Crystal, Symmetry, Theory, Result
Ta4Mo3, C2/m, SevenNet-l3i5 (machine-learned potential), Hill shear modulus 43.93 GPa; Hill Young's modulus E_H 123.5 GPa; Poisson's ratio (Hill) 0.406; longitudinal sound velocity v_l (polycrystalline) 4.440 km s⁻¹; S-wave velocity of the polycrystalline material 1.770 km s⁻¹; θ_D^el 231.7 K
Zr2I5Cl, Amm2, rVV10, Hill shear modulus 8.65 GPa; Hill Young's modulus E_H 21.66 GPa; Poisson's ratio (Hill) 0.253
MoPAs, #12, PET-OMat-S (machine-learned potential), Hill shear modulus 78.75 GPa; Hill Young's modulus E_H 200.5 GPa; Poisson's ratio (Hill) 0.273; longitudinal sound velocity v_l (polycrystalline) 5.975 km s⁻¹; S-wave velocity of the polycrystalline material 3.340 km s⁻¹; θ_D^el 440.9 K
NbRh2Al3, #123, PET-OMat-S (machine-learned potential), Hill shear modulus 85.88 GPa; Hill Young's modulus E_H 220.0 GPa; elastic stiffness coefficient c11 290.0 GPa; elastic stiffness coefficient c12 94.56 GPa; elastic stiffness coefficient c13 127.5 GPa; elastic stiffness coefficient c33 230.2 GPa
InGa3S6, #1, PET-OMat-S+D3(BJ) (machine-learned potential), Hill shear modulus 23.13 GPa; Hill Young's modulus E_H 57.22 GPa; largest normal-mode wavenumber at the simulation cell's Brillouin-zone center 394.7 cm-1; Poisson's ratio (Hill) 0.237; longitudinal sound velocity v_l (polycrystalline) 4.172 km s⁻¹; S-wave velocity of the polycrystalline material 2.450 km s⁻¹
Fe5Pt2Pd2Ni, P4mm, EAM (force field), Hill shear modulus 50.96 GPa; Hill Young's modulus E_H 139.7 GPa; elastic stiffness coefficient c11 268.0 GPa; elastic stiffness coefficient c12 120.8 GPa; elastic stiffness coefficient c13 169.3 GPa; elastic stiffness coefficient c33 184.0 GPa
Ga5NPAs3, #8, PET-OMat-S+D3(BJ) (machine-learned potential), Hill shear modulus 49.51 GPa; Hill Young's modulus E_H 123.1 GPa; Poisson's ratio (Hill) 0.243; H_V (empirical estimate) 7.476 GPa; longitudinal sound velocity v_l (polycrystalline) 5.276 km s⁻¹; S-wave velocity of the polycrystalline material 3.073 km s⁻¹
Sr2GdO4, #55, MACE-MPA-0 (machine-learned potential), Hill shear modulus 38.63 GPa; Hill Young's modulus E_H 100.9 GPa; Poisson's ratio (Hill) 0.306; longitudinal sound velocity v_l (polycrystalline) 4.946 km s⁻¹; S-wave velocity of the polycrystalline material 2.612 km s⁻¹; θ_D^el 340.7 K
Pd4Au3Sn2, C2/m, PET-OMAD-S (machine-learned potential), Hill shear modulus 25.20 GPa; Hill Young's modulus E_H 71.65 GPa; Poisson's ratio (Hill) 0.421; longitudinal sound velocity v_l (polycrystalline) 3.642 km s⁻¹; S-wave velocity of the polycrystalline material 1.342 km s⁻¹; θ_D^el 178.1 K
KNaH2, #123, DFT (PBEsol), Hill shear modulus 14.06 GPa; Hill Young's modulus E_H 33.68 GPa; KH–NaH mixing energy (Fm-3m endmembers as reference) 50.55 meV atom⁻¹; Poisson's ratio (Hill) 0.198; longitudinal sound velocity v_l (polycrystalline) 5.043 km s⁻¹; S-wave velocity of the polycrystalline material 3.095 km s⁻¹
SrRhGa3, #107, PET-MAD-S 1.6 (machine-learned potential), Hill shear modulus 22.68 GPa; Hill Young's modulus E_H 61.03 GPa; elastic stiffness coefficient c11 98.69 GPa; elastic stiffness coefficient c12 29.95 GPa; elastic stiffness coefficient c13 62.56 GPa; elastic stiffness coefficient c33 98.54 GPa
PdPt2Pb7, #42, PET-OMAD-S (machine-learned potential), Hill shear modulus 11.75 GPa; Hill Young's modulus E_H 33.34 GPa; largest normal-mode wavenumber at the simulation cell's Brillouin-zone center 127.0 cm-1; Poisson's ratio (Hill) 0.419; longitudinal sound velocity v_l (polycrystalline) 2.541 km s⁻¹; S-wave velocity of the polycrystalline material 0.949 km s⁻¹
MgTaRuIr, #216, DFT (PBEsol), Hill shear modulus 124.9 GPa; Hill Young's modulus E_H 317.8 GPa; elastic stiffness coefficient c11 390.5 GPa; elastic stiffness coefficient c12 154.3 GPa; elastic stiffness coefficient c44 129.6 GPa; Poisson's ratio (Hill) 0.273
Fe5Co6Al, Immm, PET-OMat-S (machine-learned potential), Hill shear modulus 85.70 GPa; Hill Young's modulus E_H 222.2 GPa; Poisson's ratio (Hill) 0.296; longitudinal sound velocity v_l (polycrystalline) 6.126 km s⁻¹; S-wave velocity of the polycrystalline material 3.295 km s⁻¹; θ_D^el 484.3 K
ZrP2O6F2, P-3m1, SevenNet-l3i5+D3(BJ) (machine-learned potential), Hill shear modulus 26.50 GPa; Hill Young's modulus E_H 63.31 GPa; elastic stiffness coefficient c11 147.5 GPa; elastic stiffness coefficient c12 50.92 GPa; elastic stiffness coefficient c13 14.52 GPa; elastic stiffness coefficient c33 16.71 GPa
Hf2PtGe2, #12, SevenNet-0 (machine-learned potential), Hill shear modulus 24.91 GPa; Hill Young's modulus E_H 70.60 GPa; Poisson's ratio (Hill) 0.417; longitudinal sound velocity v_l (polycrystalline) 3.697 km s⁻¹; S-wave velocity of the polycrystalline material 1.394 km s⁻¹; θ_D^el 179.5 K
SrLaCuSe3, #11, PET-OMAD-S (machine-learned potential), Hill shear modulus 20.37 GPa; Hill Young's modulus E_H 52.96 GPa; Poisson's ratio (Hill) 0.300; longitudinal sound velocity v_l (polycrystalline) 3.614 km s⁻¹; S-wave velocity of the polycrystalline material 1.932 km s⁻¹; θ_D^el 214.9 K
WMoSSe3, #6, PET-MAD-S 1.6+D3(BJ) (machine-learned potential), Hill shear modulus 34.51 GPa; Hill Young's modulus E_H 83.51 GPa; Poisson's ratio (Hill) 0.210
Zr4Rh4InGa3, Imm2, PET-MAD-S 1.6 (machine-learned potential), Hill shear modulus 43.27 GPa; Hill Young's modulus E_H 117.8 GPa; largest normal-mode wavenumber at the simulation cell's Brillouin-zone center 253.8 cm-1; ZrRhGa–ZrRhIn mixing energy (P-6m2 endmembers as reference) 4.201 meV atom⁻¹; Poisson's ratio (Hill) 0.361; longitudinal sound velocity v_l (polycrystalline) 4.768 km s⁻¹
InGa4P5, #160, MACE-MPA-0+D3(BJ) (machine-learned potential), Hill shear modulus 38.06 GPa; Hill Young's modulus E_H 98.53 GPa; elastic stiffness coefficient c11 136.8 GPa; elastic stiffness coefficient c12 54.40 GPa; elastic stiffness coefficient c13 47.22 GPa; elastic stiffness coefficient c33 147.4 GPa
ZnAlGaSe4, #74, GAM, Hill shear modulus 24.97 GPa; Hill Young's modulus E_H 64.76 GPa; largest normal-mode wavenumber at the simulation cell's Brillouin-zone center 306.5 cm-1; ZnGa2Se4–ZnAl2Se4 mixing energy (Fd-3m endmembers as reference) 2.524 meV atom⁻¹; Poisson's ratio (Hill) 0.296; longitudinal sound velocity v_l (polycrystalline) 4.204 km s⁻¹
Pt9LiAg2, #164, MACE-MPA-0 (machine-learned potential), Hill shear modulus 62.56 GPa; Hill Young's modulus E_H 168.4 GPa; largest normal-mode wavenumber at the simulation cell's Brillouin-zone center 326.4 cm-1; Pt3Ag–Pt3Li mixing energy (Pm-3m endmembers as reference) 12.67 meV atom⁻¹; Poisson's ratio (Hill) 0.346; longitudinal sound velocity v_l (polycrystalline) 3.872 km s⁻¹
Hf3Rh2PdGaAl2, #38, PET-MAD-S 1.6 (machine-learned potential), Hill shear modulus 67.05 GPa; Hill Young's modulus E_H 175.5 GPa; Poisson's ratio (Hill) 0.308; longitudinal sound velocity v_l (polycrystalline) 4.763 km s⁻¹; S-wave velocity of the polycrystalline material 2.507 km s⁻¹; θ_D^el 325.9 K
YNi3Si2, #194, PET-OMat-S (machine-learned potential), Hill shear modulus 55.13 GPa; Hill Young's modulus E_H 145.8 GPa; elastic stiffness coefficient c11 240.9 GPa; elastic stiffness coefficient c12 148.9 GPa; elastic stiffness coefficient c13 79.70 GPa; elastic stiffness coefficient c33 173.5 GPa
Cd3SbBr3, #221, SevenNet-0 (machine-learned potential), Hill shear modulus 16.13 GPa; Hill Young's modulus E_H 43.04 GPa; elastic stiffness coefficient c11 79.65 GPa; elastic stiffness coefficient c12 24.89 GPa; elastic stiffness coefficient c44 11.16 GPa; largest normal-mode wavenumber at the simulation cell's Brillouin-zone center 124.9 cm-1
TiAuAl, #216, hybrid DFT (HSE06), Hill shear modulus 62.97 GPa; Hill Young's modulus E_H 163.3 GPa; elastic stiffness coefficient c11 191.8 GPa; elastic stiffness coefficient c12 104.6 GPa; elastic stiffness coefficient c44 80.54 GPa; Poisson's ratio (Hill) 0.296
Co2Pt2NiAl, #99, PET-OMat-S (machine-learned potential), Hill shear modulus 82.64 GPa; Hill Young's modulus E_H 213.6 GPa; elastic stiffness coefficient c11 294.7 GPa; elastic stiffness coefficient c12 85.69 GPa; elastic stiffness coefficient c13 146.5 GPa; elastic stiffness coefficient c33 202.5 GPa
CsRbS2, #44, DFT (PBEsol), Hill shear modulus 4.64 GPa; Hill Young's modulus E_H 12.60 GPa; Poisson's ratio (Hill) 0.357; longitudinal sound velocity v_l (polycrystalline) 2.628 km s⁻¹; S-wave velocity of the polycrystalline material 1.238 km s⁻¹; θ_D^el 122.6 K
BeZnTe2, #26, DFT (r2SCAN), Hill shear modulus 32.56 GPa; Hill Young's modulus E_H 81.52 GPa; Poisson's ratio (Hill) 0.252; longitudinal sound velocity v_l (polycrystalline) 4.263 km s⁻¹; S-wave velocity of the polycrystalline material 2.455 km s⁻¹; θ_D^el 276.4 K
Sn6Si3Ge, #8, PET-OMAD-S (machine-learned potential), Hill shear modulus 23.62 GPa; Hill Young's modulus E_H 61.42 GPa; largest normal-mode wavenumber at the simulation cell's Brillouin-zone center 426.9 cm-1; Sn3Si2–Sn3Ge2 mixing energy (Imm2 endmembers as reference) 0.078 meV atom⁻¹; Poisson's ratio (Hill) 0.300; H_V (empirical estimate) 3.567 GPa
YFe4P12, Im-3, MACE-MPA-0 (machine-learned potential), Hill shear modulus 113.7 GPa; Hill Young's modulus E_H 281.2 GPa; elastic stiffness coefficient c11 357.1 GPa; elastic stiffness coefficient c12 88.34 GPa; elastic stiffness coefficient c44 101.7 GPa; Poisson's ratio (Hill) 0.237
CsHBr2, #140, WC, Hill shear modulus 5.63 GPa; Hill Young's modulus E_H 14.59 GPa; elastic stiffness coefficient c11 18.59 GPa; elastic stiffness coefficient c12 10.79 GPa; elastic stiffness coefficient c13 8.11 GPa; elastic stiffness coefficient c33 17.17 GPa